First-principles data

Calculations on Er₂Ru₃AuSn₂ in P4̄m2 with DFT (r2SCAN) yield a net magnetization of 0.77 Bohr magnetons per atom.
With r2SCAN+D3(BJ), we obtain for substitutional Cd on the Li site (site 2 of 2) in CsLi₂YBr₆ in P1 (1 in 6) (remark: doubtful: it includes the strain energy of another functional's geometry) a substitution energy E_sub of 3.18 eV.
Calculations on a (0 0 1)-oriented LaGa₃ surface in C2/m (6.9 Å film) with hybrid DFT (HSE06) yield a computed energy gap of 0.00 eV.
With DFT (PBEsol), we obtain for substitutional Mn on the Li site (11-fold site) in Li₄CaSb₂ in R3̄m (1 in 28) (remark: doubtful: the moment doesn't fit the electron count, so bands are partly filled on this k-mesh) a computed width of the largest electronic gap close to EF of 0.369 eV and a computed HOMO-LUMO gap of 0.000 eV.
Calculations on Hf₂ZrTiN₄ in P3m1 with PET-OMAD-S (machine-learned potential) yield a lowest q = 0 optical phonon frequency ν_opt (minus sign if imaginary) of 94.59 cm^-1.
With DFT (r2SCAN), we obtain for a neutral vacant I site in Mo₃S₃I in R3̄ (28-atom cell) an average outward movement of the atoms coordinating the defect site of 0.047 Å and a largest displacement magnitude among host-lattice atoms of 0.064 Å.
Calculations on HfGeO₄ in I4₁/amd with DFT (PBEsol) yield a hole effective mass mh* harmonically averaged over directions of 2.311 m0, a modulus of rigidity (Hill average) of 91.61 GPa, a polycrystalline Young's modulus (Hill) of 240.9 GPa, a single-crystal elastic constant C11 of 384.9 GPa, a single-crystal elastic constant C12 of 83.35 GPa and a single-crystal elastic constant C13 of 143.9 GPa.
With DFT (PBEsol), we obtain for substitutional N on the C site in Fe₃C in R3̄c (1 in 8) a N(E) within ~0.4 eV of EF of 0.921 states/eV per atom, a DOS spin polarization near EF of -33.10 %, a net spin magnetisation per cell of 41.62 μ_B and a maximum spin magnetic moment on a single atom of 1.785 μ_B.
Calculations on Cs2KMoBrCl5 in I4mm with optPBE-vdW (remark: doubtful) yield an average electron effective mass of 2.18 m0.
With DFT (PBEsol), we obtain for a (100)-oriented film of Sr₂NiO₃Cl (about 8 Å thick, with Mn for the outermost Ni) an ionization potential (IP) of 3.91 eV.
Calculations on neutral P on the Al site in InGa₂AlP₄ in P3m1 (32-atom cell) with hybrid DFT (HSE06) yield a computed HOMO-LUMO gap of 0.040 eV.
Calculations on ZrSnS₄ in C2/m with r2SCAN+D3(BJ) yield an a-axis lattice constant of 13.51 Å, a unit cell dimension b of 3.660 Å and a lattice parameter c of 12.76 Å.
Calculations on P substituting for Se in MgZn5S5Se in P3m1 (1 in 4) with DFT (r2SCAN) (remark: doubtful: the moment doesn't fit the electron count, so bands are partly filled on this k-mesh) yield a net spin magnetisation per cell of 0.556 μ_B and a maximum spin magnetic moment on a single atom of 0.167 μ_B.
Calculations on a (112̄0)-oriented ordered InAs₀.₂Sb₀.₈ surface in R3̄m (8.4 Å film) with DFT (PBEsol) yield a specific surface energy of 0.52 J/m².
With DFT (PBEsol), we obtain for substitutional Ti on the Sc site (5-fold site) in Sc₅Te₃ in P6₃/mcm (1 in 20) a N(E) within ~0.4 eV of EF of 0.880 states/eV per atom.
With DFT (PBEsol), we obtain for the (010) surface of EuI2 in Pbca (14.8 Å film) an ionization potential (IP) of 4.18 eV.
With mBEEF, we obtain for Ti2WCu in P4/mmm a N(E) within ~0.4 eV of EF of 0.964 states/eV per atom.
Calculations on a (1 1 1)-oriented Y₃Al surface in Pm3̄m (5.4 Å film) with r2SCAN+rVV10 (remark: doubtful: it includes the strain energy of another functional's geometry) yield a specific surface energy of 1.16 J/m².
With DFT (r2SCAN), we obtain for a neutral Zr interstitial in YZrP₂ in R3̄m (28-atom cell) a largest displacement magnitude among host-lattice atoms of 1.162 Å.
Calculations on Ga₂BiSbS₄ in P2/m with PET-OMat-S (machine-learned potential) yield a mean atomic volume of 23.7 Å³ per atom.
With hybrid DFT (HSE06), we obtain for substitutional Pb on the Ge site (next to 2 Ge, 4 Mo and 5 Ti) in Ti₄Mo₂Ge₅ in C2/c (1 in 20) a N(E) within ~0.4 eV of EF of 0.425 states/eV per atom.
Calculations on substitutional Pb on the Sn site in AgInSnTe₄ in I4̄ (1 in 5) with PET-OMat-S (machine-learned potential) yield a substitution energy E_sub of 0.54 eV.
Calculations on SrLaCo in Cmcm with PET-OMat-S (machine-learned potential) yield a modulus of rigidity (Hill average) of 9.69 GPa, a polycrystalline Young's modulus (Hill) of 23.72 GPa, a Poisson's ratio (Hill) of 0.224, a polycrystalline P-wave velocity of 2.424 km/s, a polycrystalline transverse sound velocity of 1.445 km/s and a θD^el of 146.9 K.
With PBEsol+D3(BJ)-ATM, we obtain for substitutional Sn on the Te site in B3 MgTe (1 in 27) a net spin magnetisation per cell of 2 μ_B and a maximum spin magnetic moment on a single atom of 0.552 μ_B.
With DFT (PBEsol), we obtain for a neutral La vacancy (next to 9 Te) in La4SbTe7 in P-4m2 (24-atom cell) (remark: doubtful) a N(E) within ~0.4 eV of EF of 0.380 states/eV per atom.
Calculations on SrSiV2O8 in P-3 with DFT (PBEsol) (remark: doubtful: the cell is unstable against strain in DFT) yield a modulus of rigidity (Hill average) of 41.35 GPa, a polycrystalline Young's modulus (Hill) of 105.3 GPa, a single-crystal elastic constant C11 of 151.9 GPa, a single-crystal elastic constant C12 of 60.21 GPa, a single-crystal elastic constant C13 of 40.76 GPa and a single-crystal elastic constant C33 of 119.4 GPa.
With r2SCAN+rVV10, we obtain for the (001) surface of Pt3AgCu8 in C2/m (19.2 Å film) (remark: doubtful: the cells may differ in a second way, such as a distortion that only some of them made, so their differences needn't come from the stated change) a work function of 5.00 eV.
Calculations on a freestanding sheet of Ge₈Se₃STe₄ with rMS-RPBEl (remark: doubtful: it includes the strain energy of another functional's geometry) yield a ΔE_mix vs. isostructural 2D Ge₂SeTe and 2D Ge₂STe of 0.200 meV per atom.
With DFT (PBEsol), we obtain for neutral Pt on the Cu site (next to 3 Al, 6 Cu and 3 Pt) in PtCu₃Al in R3m (35-atom cell) a N(E) within ~0.4 eV of EF of 0.393 states/eV per atom.
Calculations on a neutral vacant Mg site in MgCu₂ in P6₃/mmc (36-atom cell) with hybrid DFT (HSE06) yield a N(E) within ~0.4 eV of EF of 0.300 states/eV per atom.
Calculations on Mn₂Fe₄CoPd₅ in Pmm2 with DFT (PBEsol) (remark: not the ground state) yield a mean atomic volume of 13.2 Å³ per atom.
Calculations on VMo5 in Cmmm with DFT (PBEsol) yield a mean atomic volume of 14.9 Å³ per atom.